Calculated properties

Crystal  Space group  Theory  Remark  Optical refractive index  n_max − n_min
Ca3Ga3TaSi2O14 (catangasite)  P321  HSE06+D3  of the electrons alone, at long wavelengths  1.77  0.0613